When a suspended 8-cation-layer-thick TiO₂ membrane cut parallel to the (100) plane of anatase (I41/amd) (2×1 cell, with 4 HF taken up on each face per 72 Å² cell) is calculated with LDA on r²SCAN+rVV10 geometries (remark: not checked against measurements; these methods wrongly put other TiO2 phases below rutile), the formation energy from bulk rutile (P42/mnm) and free HF molecules at 0 K is -176.3 meV per cation and the bulk energy difference ΔE (parent crystal minus P42/mnm rutile) is -35.8 meV per cation.